Task: estimate the transition-state theory on optB88-vdW//r2SCAN+rVV10 result for H2 adsorbed on Cu2O(100) with 5.6 bridging OH per nm² (a model of copper's native oxide), carrying the product of O-H* + RuO4 → O-RuO3(OH)* (lateral cell area: 1.43 nm²) (remark: not checked against measurements; the precursor's own reaction is doubtful).
Answer: Arrhenius desorption activation energy of the intact molecule at 250 °C 0.01 eV, base-10 logarithm of the rate constant for desorption of the intact molecule in s⁻¹ at 150 °C 12.8, base-10 logarithm of the rate constant for desorption of the intact molecule in s⁻¹ at 250 °C 12.9, base-10 logarithm of the rate constant for desorption of the intact molecule in s⁻¹ at 350 °C 12.9 and base-10 logarithm of the rate constant for desorption of the intact molecule in s⁻¹ at 450 °C 12.9

Q: What does transition-state theory on optB88-vdW//r2SCAN+rVV10 give for 2,2,6,6-tetramethyl-3,5-heptanedione (enol) adsorbed on a-HfO2 with an OH site density of 6.7 sites/nm² (lateral cell area: 2.39 nm²) (remark: not checked against measurements; one patch of a glass that a learned potential made)?
A: The Arrhenius desorption activation energy of the intact molecule at 250 °C is 1.66 eV, the base-10 logarithm of the rate constant for desorption of the intact molecule in s⁻¹ at 150 °C is -0.8, the base-10 logarithm of the rate constant for desorption of the intact molecule in s⁻¹ at 250 °C is 3.0, the base-10 logarithm of the rate constant for desorption of the intact molecule in s⁻¹ at 350 °C is 5.5 and the base-10 logarithm of the rate constant for desorption of the intact molecule in s⁻¹ at 450 °C is 7.3.

Task: estimate the transition-state theory on r2SCAN+rVV10 result for bis(cyclopentadienyl)ruthenium adsorbed on amorphous Si3N4 with surface densities of 4.3 NH2 and 4.3 NH per nm² (lateral cell area: 1.16 nm²) (remark: not checked against measurements; one patch of a glass that a learned potential made; the slab has a lower form).
Answer: Arrhenius desorption activation energy of the intact molecule at 250 °C 0.70 eV, log10(ν_des / s⁻¹) for desorption of the intact molecule at 250 °C 16.5, base-10 logarithm of the rate constant for desorption of the intact molecule in s⁻¹ at 150 °C 8.2, base-10 logarithm of the rate constant for desorption of the intact molecule in s⁻¹ at 250 °C 9.8, base-10 logarithm of the rate constant for desorption of the intact molecule in s⁻¹ at 350 °C 10.9 and base-10 logarithm of the rate constant for desorption of the intact molecule in s⁻¹ at 450 °C 11.6

Q: What does transition-state theory on HSE06-D3(BJ)//r2SCAN+rVV10 give for W(CO)6 adsorbed on a full inhibitor layer of aniline (bound by aniline + OH* → C6H6N* + H2O; 4.5 per nm²), less one molecule per cell, on a-Al2O3 with an OH site density of 7.2 sites/nm² (lateral cell area: 1.11 nm²) (remark: not checked against measurements; one patch of a glass that a learned potential made; the slab has a lower form; with estimated vibrations)?
A: The Arrhenius desorption activation energy of the intact molecule at 250 °C is 0.49 eV, the base-10 logarithm of the rate constant for desorption of the intact molecule in s⁻¹ at 150 °C is 10.7, the base-10 logarithm of the rate constant for desorption of the intact molecule in s⁻¹ at 250 °C is 11.9 and the base-10 logarithm of the rate constant for desorption of the intact molecule in s⁻¹ at 350 °C is 12.6.

Task: estimate the transition-state theory on HSE06-D3(BJ)//r2SCAN+rVV10 result for tricarbonyl(1,3-cyclohexadiene)ruthenium adsorbed on a full inhibitor layer of acetic acid (bound by AcOH + OH* → C2H3O2* + H2O; 3.4 per nm²) on a-SiO2 with an OH site density of 4.1 sites/nm² (lateral cell area: 1.45 nm²) (remark: not checked against measurements; one patch of a glass that a learned potential made; the slab has a lower form; with estimated vibrations).
Answer: Arrhenius desorption activation energy of the intact molecule at 250 °C 0.63 eV, base-10 logarithm of the rate constant for desorption of the intact molecule in s⁻¹ at 150 °C 10.5, base-10 logarithm of the rate constant for desorption of the intact molecule in s⁻¹ at 250 °C 11.9 and base-10 logarithm of the rate constant for desorption of the intact molecule in s⁻¹ at 350 °C 12.9

Q: What does transition-state theory on optB88-vdW//r2SCAN+rVV10 give for HfCl4 adsorbed on a full inhibitor layer of pyridine (bound by pyridine → pyridine*; 2.5 per nm²) on Ru (0001), bare (lateral cell area: 1.57 nm²) (remark: not checked against measurements; the inhibitors move aside, over an unknown barrier; with estimated vibrations)?
A: The Arrhenius desorption activation energy of the intact molecule at 250 °C is 1.10 eV, the base-10 logarithm of the rate constant for desorption of the intact molecule in s⁻¹ at 150 °C is 4.5, the base-10 logarithm of the rate constant for desorption of the intact molecule in s⁻¹ at 250 °C is 7.0 and the base-10 logarithm of the rate constant for desorption of the intact molecule in s⁻¹ at 350 °C is 8.7.

Q: What does transition-state theory on r2SCAN+rVV10 give for hexamethyldisilazane adsorbed on W (110), bare (lateral cell area: 1.13 nm²)?
A: The Arrhenius desorption activation energy of the intact molecule at 250 °C is 1.00 eV, the log10(ν_des / s⁻¹) for desorption of the intact molecule at 250 °C is 19.5, the base-10 logarithm of the rate constant for desorption of the intact molecule in s⁻¹ at 150 °C is 7.5, the base-10 logarithm of the rate constant for desorption of the intact molecule in s⁻¹ at 250 °C is 9.8, the base-10 logarithm of the rate constant for desorption of the intact molecule in s⁻¹ at 350 °C is 11.4 and the base-10 logarithm of the rate constant for desorption of the intact molecule in s⁻¹ at 450 °C is 12.5.

Task: estimate the transition-state theory on rev-vdW-DF2//r2SCAN+rVV10 result for butanoic acid adsorbed on Cu (111), bare (lateral cell area: 0.88 nm²) (remark: this method missed its lab check on desorption).
Answer: Arrhenius desorption activation energy of the intact molecule at 250 °C 0.50 eV, base-10 logarithm of the rate constant for desorption of the intact molecule in s⁻¹ at 150 °C 10.8, base-10 logarithm of the rate constant for desorption of the intact molecule in s⁻¹ at 250 °C 11.9 and base-10 logarithm of the rate constant for desorption of the intact molecule in s⁻¹ at 350 °C 12.7

Q: What does transition-state theory on r2SCAN+rVV10 give for RuO4 adsorbed on Mo (110), bare (lateral cell area: 1.12 nm²)?
A: The Arrhenius desorption activation energy of the intact molecule at 250 °C is 8.84 eV, the log10(ν_des / s⁻¹) for desorption of the intact molecule at 250 °C is 17.6, the base-10 logarithm of the rate constant for desorption of the intact molecule in s⁻¹ at 150 °C is -87.8, the base-10 logarithm of the rate constant for desorption of the intact molecule in s⁻¹ at 250 °C is -67.6, the base-10 logarithm of the rate constant for desorption of the intact molecule in s⁻¹ at 350 °C is -54.0 and the base-10 logarithm of the rate constant for desorption of the intact molecule in s⁻¹ at 450 °C is -44.1.

Task: estimate the transition-state theory on optB88-vdW//r2SCAN+rVV10 result for RuO4 adsorbed on a full inhibitor layer of 1,3-dimethylimidazol-2-ylidene (bound by IMe → C5H7N2* + ½ H2; 3.4 per nm²), less one molecule per cell, on bare TiN(100) slab (lateral cell area: 1.78 nm²) (remark: not checked against measurements; its electronic state is in doubt; with estimated vibrations).
Answer: Arrhenius desorption activation energy of the intact molecule at 250 °C 6.63 eV, base-10 logarithm of the rate constant for desorption of the intact molecule in s⁻¹ at 150 °C -61.2, base-10 logarithm of the rate constant for desorption of the intact molecule in s⁻¹ at 250 °C -46.1 and base-10 logarithm of the rate constant for desorption of the intact molecule in s⁻¹ at 350 °C -35.9

Q: What does transition-state theory on r2SCAN+rVV10 give for dimethylbis(methylcyclopentadienyl)hafnium adsorbed on a-WO3 surface (4.1 OH nm⁻²) representing the native oxide of tungsten (lateral cell area: 1.46 nm²) (remark: not checked against measurements; one patch of a glass that a learned potential made)?
A: The Arrhenius desorption activation energy of the intact molecule at 250 °C is 0.88 eV, the log10(ν_des / s⁻¹) for desorption of the intact molecule at 250 °C is 17.7, the base-10 logarithm of the rate constant for desorption of the intact molecule in s⁻¹ at 150 °C is 7.2, the base-10 logarithm of the rate constant for desorption of the intact molecule in s⁻¹ at 250 °C is 9.2, the base-10 logarithm of the rate constant for desorption of the intact molecule in s⁻¹ at 350 °C is 10.6 and the base-10 logarithm of the rate constant for desorption of the intact molecule in s⁻¹ at 450 °C is 11.5.

Task: estimate the transition-state theory on optB88-vdW//r2SCAN+rVV10 result for tricarbonyl(trimethylenemethane)ruthenium adsorbed on a full inhibitor layer of trimethoxy(propyl)silane (bound by Si(nPr)(OMe)3 → SiC6H15O3* + ½ H2; 1.8 per nm²) on Pt (111), bare (lateral cell area: 1.67 nm²) (remark: not checked against measurements; with estimated vibrations).
Answer: Arrhenius desorption activation energy of the intact molecule at 250 °C 0.60 eV, base-10 logarithm of the rate constant for desorption of the intact molecule in s⁻¹ at 150 °C 10.4, base-10 logarithm of the rate constant for desorption of the intact molecule in s⁻¹ at 250 °C 11.8 and base-10 logarithm of the rate constant for desorption of the intact molecule in s⁻¹ at 350 °C 12.7

Task: estimate the transition-state theory on HSE06-D3(BJ)//r2SCAN+rVV10 result for (cyclopentadienyl)tris(dimethylamido)hafnium adsorbed on hydroxylated m-ZrO2(-111) with 4.5 bridging OH/nm² (lateral cell area: 1.33 nm²) (remark: not checked against measurements; a lower, reacted state exists; includes a rearrangement of the surface).
Answer: Arrhenius desorption activation energy of the intact molecule at 250 °C 1.46 eV, base-10 logarithm of the rate constant for desorption of the intact molecule in s⁻¹ at 150 °C 5.5, base-10 logarithm of the rate constant for desorption of the intact molecule in s⁻¹ at 250 °C 8.8, base-10 logarithm of the rate constant for desorption of the intact molecule in s⁻¹ at 350 °C 11.1 and base-10 logarithm of the rate constant for desorption of the intact molecule in s⁻¹ at 450 °C 12.7